{"formula": "OH-terminated α-cristobalite SiO2(101), 4.9 single SiOH/nm²", "case": "reaction O-SiH2(NEt2)* + O3 → O-SiH2(NEtCHMe-OOOH)* (oxidant's insertion; following O-H* + SiH2(NEt2)2 → O-SiH2(NEt2)* + HNEt2; the grafted Si is bonded to one O of the surface), 1.63 nm² cell", "xc": "transition-state theory on HSE06-D3(BJ)//r2SCAN+rVV10", "remark": "not checked against measurements; one determinant describes ozone poorly; other bonds change too", "log10 of the number of barrier crossings per second per free site from the gas at 1 Torr, 100 °C": 0.2, "log10 of the number of barrier crossings per second per free site from the gas at 1 Torr, 200 °C": 0.4, "log10 of the number of barrier crossings per second per free site from the gas at 1 Torr, 300 °C": 0.5, "log10 of the number of barrier crossings per second per free site from the gas at 1 Torr, 400 °C": 0.7}